* alpha-quartz SiO2 (P3221), interstitial F next to interstitial F, charge -1, spin 1/2, about C1 symmetry, nucleus: O with 2 Si at 1.66 to 1.85 Å, with the most spin: HSE06 (remark: this charge is never the stable one; HSE06, which gave the structure, may spread the hole too far) isotropic hyperfine interaction with the oxygen-17 nucleus -55.1 MHz, anisotropic part b of the ¹⁷O hyperfine interaction (A∥ = a_iso + 2b) -92.0 MHz, atomic spin population (Voronoi partitioning) 0.575 electrons, s-orbital spin population in the atom's PAW sphere 0.011 electrons, site-projected net spin of p character (PAW sphere) 0.480 electrons